{"compound": "Ge₆Si₃C", "space_group": "R3m", "system": "(0001)-plane biaxial strain: +2.4%", "method": "vdW-DF", "density of states within about 0.2 eV of the Fermi energy [states/eV per atom]": 0.064}
{"compound": "titanium(II) oxide", "space_group": "P6̄2m", "system": "(0001)-plane biaxial strain: +1.5%", "method": "DFT (LDA)", "remark": "doubtful: the average over energy may be far from the value at the Fermi level itself, and can even change the other way", "density of states within about 0.2 eV of the Fermi energy [states/eV per atom]": 0.164}
{"compound": "6R-tantalum disulphide", "system": "-4.5% (0001) biaxial strain, out-of-plane dimension fixed", "method": "DFT (LDA)", "density of states within about 0.2 eV of the Fermi energy [states/eV per atom]": 0.523}
{"compound": "W₃S₂", "space_group": "I4/mmm", "system": "lattice parameters set to Nb₃S₂ values", "method": "r2SCAN+rVV10", "density of states within about 0.2 eV of the Fermi energy [states/eV per atom]": 0.790}